Computed values

Q: What does r²SCAN+rVV10 give for a neutral Co vacancy in AuCoO2 (space group R-3m) (28-atom cell)?
A: The total magnetization of the cell is 3 μB and the maximum local spin moment is 0.213 μB.

Task: estimate the optB86b-vdW+U result for Cd at the In position in In₂MnTeO₈ (space group Cmmm) (1-in-4 replacement).
Answer: total magnetization of the cell 5.026 μB and maximum local spin moment 3.181 μB

Q: What does DFT (LDA) give for Mg₆PSe₅ (space group R3m) (far configuration)?
A: The total magnetization of the cell is 1.999 μB and the maximum local spin moment is 0.237 μB.

Q: What does DFT-PBEsol give for Lu at the Zr position (site 1 of 2) in Ba₂Zr₃O₈ (space group C2/m) (1-in-6 replacement)?
A: The total magnetization of the cell is 1 μB and the maximum local spin moment is 0.118 μB.

Q: What does DFT-HSE06 give for Cd substituting for In in InAl5P3Sb3 (space group P3m1) (1 in 4) (remark: doubtful)?
A: The total magnetization of the cell is 0.000 μB and the maximum local spin moment is 0.000 μB.

Task: estimate the rVV10 result for a Mn substitutional in trigonal elemental selenium (Mn doping level: 11.1%).
Answer: total magnetization of the cell 3 μB and maximum local spin moment 2.812 μB

Task: estimate the TASK result for a neutral vacant Mg site (4-fold site) in Mg₃CdSn₂O₈ (space group C2/m) (28-atom supercell) (remark: doubtful).
Answer: total magnetization of the cell 2 μB

Q: What does DFT-HSE06 give for Fe at the Pd position in Pt₅Pd (space group P4/mmm) (1-in-4 replacement) (remark: doubtful)?
A: The total magnetization of the cell is 17.15 μB.